With DFT (r2SCAN), we obtain for O at the symmetric Σ9 (114)[1-10] tilt GB in Ir (fcc) (occupying Ir lattice sites, 0.8 solutes per nm²) (remark: a lower structure may exist) a closest O-Ir approach of 2.07 Å, a net atomic charge of the O solute from Bader analysis of -0.91 e and an expansion normal to the boundary relative to the clean boundary of -0.01 Å.